DFT results

formula & space group & system & functional & remark & result \\
\hline
platinum nickel germanide PtNiGe$_2$ & Pmn2$_1$ & +3% uniaxial strain along [001] & SCAN & - & density of states at the Fermi level 0.366 states/eV per atom \\
Cu2AsCl & P4mm & - & rev-vdW-DF2 & - & volume 18.8 Å³/atom \\
In$_2$Te$_3$ (indium sesquitelluride) & P3m1 & - & r2SCAN+D3(BJ) & - & density of states within about 0.2 eV of the Fermi level 0.281 states/eV per atom \\
perovskite potassium zinc trifluoride & Pm-3m & - & PBE+D3 & - & calculated band gap 3.70 eV \\
Sn2SSe2Te & - & sheet & PBE+D3(BJ) & - & mean distance to the nearest neighbour 2.733 Å; height between the outermost atoms 9.521 Å; lattice constant a 3.837 Å; mean distance from the Sn site to its 6 nearest neighbours 2.757 Å \\
Fe3Pt2Co3 & P-4m2 & +1% biaxial strain in the (001) plane & LAK & - & net magnetic moment 1.96 μB/atom \\
Al4PAsSb2 & P1 & - & PET-OMat-S (machine-learned potential) & - & lowest optical phonon at the zone centre (negative if imaginary) 52.78 cm⁻¹ \\
scandium bismuth oxide Sc$_3$BiO$_6$ & R32 & R3 order with 38% unlike pairs & PBE & doubtful: it includes the strain energy of another functional's geometry & energy relative to the R3 order with 50% unlike pairs 5.079 meV/atom \\